Relaxed structures from a DFT study of Hf(NH2)(HF)F3 adsorbed on Hf/N-terminated HfN(100)

They can include metastable forms and reference structures, such as a clean host or a free molecule. Learned potentials proposed many of the starting structures, and made any amorphous part.

A slab (F4H3Hf41N41), relaxed in rev-vdW-DF2 with the first 40 atoms held:
89
Lattice="10.1277 0 0 0 10.1277 0 0 0 25" pbc="T T F"
N 0.01 0 6
Hf 5.074 0 6
N 3.048 1.013 6
Hf 8.112 1.013 6
Hf 1.023 2.026 6
N 6.087 2.026 6
Hf 4.061 3.038 6
N 9.125 3.038 6
N 2.035 4.051 6
Hf 7.099 4.051 6
Hf 0.01 5.064 6
N 5.074 5.064 6
Hf 3.048 6.077 6
N 8.112 6.077 6
N 1.023 7.089 6
Hf 6.087 7.089 6
N 4.061 8.102 6
Hf 9.125 8.102 6
Hf 2.035 9.115 6
N 7.099 9.115 6
Hf 0.01 0 8.265
N 5.074 0 8.265
Hf 3.048 1.013 8.265
N 8.112 1.013 8.265
N 1.023 2.026 8.265
Hf 6.087 2.026 8.265
N 4.061 3.038 8.265
Hf 9.125 3.038 8.265
Hf 2.035 4.051 8.265
N 7.099 4.051 8.265
N 0.01 5.064 8.265
Hf 5.074 5.064 8.265
N 3.048 6.077 8.265
Hf 8.112 6.077 8.265
Hf 1.023 7.089 8.265
N 6.087 7.089 8.265
Hf 4.061 8.102 8.265
N 9.125 8.102 8.265
N 2.035 9.115 8.265
Hf 7.099 9.115 8.265
Hf 5.066 0.005 10.521
N 3.051 1.014 10.549
Hf 8.141 1.023 10.532
Hf 4.037 3.033 10.527
N 9.12 3.038 10.534
Hf 7.117 4.041 10.524
Hf 0.014 5.033 10.533
Hf 3.04 6.065 10.523
Hf 6.087 7.088 10.515
Hf 9.134 8.113 10.523
Hf 2.031 9.139 10.527
Hf 1.018 2.028 10.646
N 6.088 2.025 10.555
N 2.036 4.055 10.55
N 5.078 5.058 10.559
N 8.118 6.077 10.56
N 1.022 7.088 10.555
N 4.057 8.1 10.555
N 7.101 9.119 10.56
N 0.012 10.122 10.551
Hf 6.09 2.026 12.693
Hf 5.088 5.062 12.702
Hf 8.112 6.091 12.703
Hf 1.025 7.09 12.696
Hf 4.064 8.084 12.699
Hf 7.086 9.114 12.704
Hf 3.127 0.973 12.774
N 8.098 1.002 12.829
N 4.078 3.042 12.818
Hf 9.069 3.067 12.815
Hf 2.067 4.118 12.786
N 7.077 4.066 12.828
N 0.006 5.082 12.829
N 3.062 6.091 12.837
N 6.088 7.087 12.837
N 9.116 8.086 12.836
N 2.045 9.1 12.818
N 5.093 10.113 12.834
Hf 10.104 10.062 12.787
N 1.028 2.023 12.889
Hf 1.026 2.024 14.937
F 0.127 0.172 15.039
F 1.962 3.857 15.039
F 2.962 1.059 15.062
N 9.232 2.982 15.153
H 8.458 2.446 15.557
H 9.195 3.923 15.557
H 2.634 1.216 16.673
F 1.879 1.594 17.149

A slab (F4H3Hf41N41), relaxed in rev-vdW-DF2 with the first 40 atoms held:
89
Lattice="10.1277 0 0 0 10.1277 0 0 0 25" pbc="T T F"
N 0.01 0 6
Hf 5.074 0 6
N 3.048 1.013 6
Hf 8.112 1.013 6
Hf 1.023 2.026 6
N 6.087 2.026 6
Hf 4.061 3.038 6
N 9.125 3.038 6
N 2.035 4.051 6
Hf 7.099 4.051 6
Hf 0.01 5.064 6
N 5.074 5.064 6
Hf 3.048 6.077 6
N 8.112 6.077 6
N 1.023 7.089 6
Hf 6.087 7.089 6
N 4.061 8.102 6
Hf 9.125 8.102 6
Hf 2.035 9.115 6
N 7.099 9.115 6
Hf 0.01 0 8.265
N 5.074 0 8.265
Hf 3.048 1.013 8.265
N 8.112 1.013 8.265
N 1.023 2.026 8.265
Hf 6.087 2.026 8.265
N 4.061 3.038 8.265
Hf 9.125 3.038 8.265
Hf 2.035 4.051 8.265
N 7.099 4.051 8.265
N 0.01 5.064 8.265
Hf 5.074 5.064 8.265
N 3.048 6.077 8.265
Hf 8.112 6.077 8.265
Hf 1.023 7.089 8.265
N 6.087 7.089 8.265
Hf 4.061 8.102 8.265
N 9.125 8.102 8.265
N 2.035 9.115 8.265
Hf 7.099 9.115 8.265
N 3.045 1.017 10.549
Hf 8.109 1.013 10.518
Hf 1.023 2.039 10.524
Hf 4.053 3.063 10.518
Hf 7.087 4.06 10.519
Hf 0.027 5.072 10.535
Hf 6.061 7.085 10.522
Hf 9.132 8.096 10.523
Hf 2.037 9.092 10.523
Hf 5.065 10.117 10.523
N 0.012 0.003 10.559
N 6.078 2.026 10.551
N 9.117 3.042 10.554
N 2.035 4.054 10.556
N 5.076 5.065 10.566
Hf 3.04 6.078 10.604
N 8.106 6.077 10.561
N 1.03 7.085 10.569
N 4.054 8.101 10.564
N 7.098 9.11 10.553
Hf 0 0.016 12.713
Hf 3.041 1.014 12.689
Hf 6.083 2.013 12.695
Hf 9.108 3.038 12.701
Hf 8.101 6.081 12.707
Hf 7.105 9.117 12.701
N 5.071 0.015 12.839
N 8.103 1.016 12.847
N 1.008 2.015 12.842
N 4.061 3.028 12.792
Hf 1.998 3.999 12.781
N 7.092 4.048 12.828
Hf 5.098 5.048 12.819
N 10.11 5.057 12.841
Hf 0.959 7.129 12.793
N 6.088 7.097 12.806
Hf 4.073 8.164 12.798
N 2.025 9.144 12.799
N 3.045 6.071 12.895
N 9.104 8.113 12.859
F 4.797 5.178 14.934
F 3.945 7.902 14.939
F 2.231 4.162 14.963
Hf 2.901 6.112 15.199
H 0.085 5.613 15.647
N 0.796 6.061 16.235
H 0.451 6.997 16.465
H 0.885 5.536 17.119
F 3.276 6.371 17.099

A slab (F4H3Hf41N41), relaxed in rev-vdW-DF2 with the first 40 atoms held:
89
Lattice="10.1277 0 0 0 10.1277 0 0 0 25" pbc="T T F"
N 0.01 0 6
Hf 5.074 0 6
N 3.048 1.013 6
Hf 8.112 1.013 6
Hf 1.023 2.026 6
N 6.087 2.026 6
Hf 4.061 3.038 6
N 9.125 3.038 6
N 2.035 4.051 6
Hf 7.099 4.051 6
Hf 0.01 5.064 6
N 5.074 5.064 6
Hf 3.048 6.077 6
N 8.112 6.077 6
N 1.023 7.089 6
Hf 6.087 7.089 6
N 4.061 8.102 6
Hf 9.125 8.102 6
Hf 2.035 9.115 6
N 7.099 9.115 6
Hf 0.01 0 8.265
N 5.074 0 8.265
Hf 3.048 1.013 8.265
N 8.112 1.013 8.265
N 1.023 2.026 8.265
Hf 6.087 2.026 8.265
N 4.061 3.038 8.265
Hf 9.125 3.038 8.265
Hf 2.035 4.051 8.265
N 7.099 4.051 8.265
N 0.01 5.064 8.265
Hf 5.074 5.064 8.265
N 3.048 6.077 8.265
Hf 8.112 6.077 8.265
Hf 1.023 7.089 8.265
N 6.087 7.089 8.265
Hf 4.061 8.102 8.265
N 9.125 8.102 8.265
N 2.035 9.115 8.265
Hf 7.099 9.115 8.265
Hf 8.114 1.02 10.518
Hf 1.031 2.038 10.514
Hf 4.06 3.071 10.527
Hf 7.083 4.067 10.527
Hf 0.035 5.073 10.519
N 5.076 5.069 10.549
Hf 6.065 7.079 10.529
Hf 9.14 8.101 10.521
Hf 2.038 9.098 10.525
Hf 5.07 10.124 10.517
N 0.013 0.006 10.552
N 3.05 1.021 10.559
N 6.082 2.028 10.557
N 9.124 3.05 10.553
N 2.036 4.048 10.562
Hf 3.054 6.079 10.635
N 8.118 6.08 10.551
N 1.024 7.09 10.556
N 4.056 8.096 10.563
N 7.103 9.114 10.558
Hf 0.011 0.022 12.697
Hf 3.05 1.018 12.698
Hf 6.093 2.022 12.701
Hf 9.112 3.043 12.695
Hf 8.116 6.085 12.691
Hf 7.119 9.126 12.705
N 8.115 1.023 12.844
N 1.019 2.029 12.826
N 4.071 3.036 12.818
Hf 2.014 4.009 12.809
N 7.125 4.049 12.836
N 0.001 5.069 12.799
Hf 5.137 5.058 12.833
Hf 0.964 7.141 12.794
N 6.118 7.112 12.824
N 9.112 8.123 12.835
Hf 4.102 8.176 12.767
N 2.031 9.15 12.817
N 5.086 0.024 12.851
N 3.034 6.074 12.882
F 2.156 4.317 14.947
Hf 3.073 6.222 15.02
F 1.119 6.979 14.982
N 4.924 5.074 15.133
H 4.859 4.126 15.519
H 5.703 5.539 15.609
F 3.804 7.758 16.154
H 3.203 6.941 17.313
F 2.724 6.085 17.403
